Simulation summary

## a-InGaZnO4, Ga atom (bonded to 4 O at 1.84 to 1.90 Å) (the lower in coupling of 2 such), quenched, defect-free, sample ID 3
HSE06 on r2SCAN geometries results
remark: such values missed their lab check; a learned potential made the glass; the sign means little, as η is near 1
⁷¹Ga NMR quadrupolar coupling parameter C_Q: 6.7 MHz